DFT results

Formula  Symmetry  Case  Method  E_surf [J m⁻²]
triclinic InMg8Sb7F40(111)  P1  -  r²SCAN  0.45
DyFe4Al8  I4/mmm  (111) surface  r²SCAN  1.80
orthorhombic V3PN(130)  Cmcm  -  r²SCAN  1.23
tetragonal SnBeNa2S4(100)  I-4  -  r²SCAN  0.39